Q: What does DFT (PBEsol) give for a single Ru adatom at the triangular-microfacet B-type step edge of Ru(0001), Mn-substituted at every third edge site (remark: the same calculation in r2SCAN+rVV10 missed its lab check on barriers; functionals disagree on its spin; the added element's arrangement is assumed)?
A: The diffusion barrier for hopping along the lower step edge is 0.596 eV, the activation energy for hopping down over the step edge, starting at the upper edge is 0.809 eV, the saddle-point energy for hopping down the step relative to the terrace-diffusion saddle point is 0.181 eV, the energy barrier for an adatom at the upper step edge to descend by exchange with a step-edge atom is 0.292 eV and the Ehrlich–Schwoebel barrier for exchange (step-descent saddle energy minus terrace saddle energy) is -0.337 eV.